formula	symmetry	case	theory	remark	result
CdHgMgS3	P3m1, No. 156	-	PBEsol	without LO-TO splitting	highest zone-center phonon frequency 375 cm-1
InAuNi2	P4/mmm, No. 123	+1.5% biaxial (100) strain at constant perpendicular cell length	TASK	-	density of states within about 0.2 eV of the Fermi level 0.276 states/eV per atom; mean Fermi velocity 4.367 10⁵ m/s